- bare Ag(111), surface Ag atom (bonded to 12 Ag; 2.3 Å below the surface's top heavy atom; one of 16 alike): RPBE ΔSCF on r2SCAN+rVV10 geometries core-level Ag 3d5/2 binding energy (from the Fermi level, calibrated to one measured line) 368.37 eV, core-level Ag 3d5/2 binding-energy shift (relative to the substrate's own line) 0.06 eV